Computed values

## AuSr16Tl15Br32Cl16 (space group P2, No. 3)
r2SCAN+rVV10 results
incompressibility: 23 GPa

## CoRhGe2 (space group Pmn21)
DFT-r2SCAN results
incompressibility: 161 GPa

## As2S5 (space group Fdd2, No. 43)
r2SCAN+rVV10 results
incompressibility: 11 GPa

## Ta2O5 (space group Pnma, No. 62)
DFT-r2SCAN results
incompressibility: 68 GPa

## β-Ga2O3 (space group C2/m)
DFT-r2SCAN results
incompressibility: 182 GPa
experimental value: bulk modulus 202 GPa (β)

## Cd2HgSeS2 (space group Cmc21, No. 36)
r2SCAN+rVV10 results
incompressibility: 59 GPa

## Sn2ZnCa2O7 (space group Cmc21, No. 36)
r2SCAN+rVV10 results
incompressibility: 146 GPa

## Cu3Ir (space group P4/nmm, No. 129)
DFT-r2SCAN results
incompressibility: 198 GPa

## MoCo2N3 (space group Imm2, No. 44)
DFT-r2SCAN results
incompressibility: 147 GPa

## Pt3Tl2Ga (space group P6/mmm)
DFT-r2SCAN results
incompressibility: 110 GPa

## Ac2Ba2GeSe2S (space group Pmma, No. 51)
r2SCAN+rVV10 results
incompressibility: 50 GPa

## AlPO4 (space group I41/a, No. 88)
DFT-r2SCAN results
incompressibility: 62 GPa
experimental value: AlPO4 (phase not stated): bulk modulus 36 GPa

## FeNaAs2O7 (space group P-1, No. 2)
r2SCAN+U results
incompressibility: 42 GPa

## Zn4Ca7Ge6 (space group Cmmm, No. 65)
DFT-r2SCAN results
incompressibility: 53 GPa

## TiTlSbO6 (space group P312, No. 149)
r2SCAN+rVV10 results
incompressibility: 159 GPa

## BaMn4O8 (space group I4/m)
DFT-r2SCAN results
incompressibility: 176 GPa